First-principles data

near-interface Ge dangling bond backed by three Ge, GeO₂ on Ge(110), 0.8 Å into the Ge from interface 2, total charge 0, reaction: Ge• + H2 → Ge-H + H | r²SCAN (remark: one path at one site in one model; the released atom ends up bonded, not free; not checked against measurements) | energy of the initial state relative to the neutral dangling bond alone and H2 in the gas: 0.31 eV | energy of the transition state relative to the neutral dangling bond alone and H2 in the gas: 1.59 eV | energy of the final state relative to the neutral dangling bond alone and H2 in the gas: 0.71 eV